Calculations on Ga-site Mn (MnGa) in GaN (total magnetic moment 3 μB for q = +1 and 4 μB for q = 0) with HISS (remark: such values missed their lab check) yield an emission linewidth at 0 K for electron capture by the +1 charge state of 0.53 eV.